Simulation summary

| formula | case | functional | remark | EB(C 1s) (adsorbate-free surface E_vac = 0, calibrated to one experimental line) [eV] |
|---|---|---|---|---|
| a-SiO2 with OH coverage of 4.1 nm⁻² | C atom (in C6H16NSi; bonded to 3 H and Si; one of 2 alike) of the adsorbed product of the step O-H* + SiMe3(NEt2) → O-SiMe2(NEt2)* + CH4, areal coverage of 0.69 per square nanometer | r2SCAN ΔSCF on r2SCAN+rVV10 geometries | its lab check passed, but had no case like this; one small patch, and a learned potential made the glass; the surface is metastable, as it has a lower form; the product may have lower forms | 289.76 |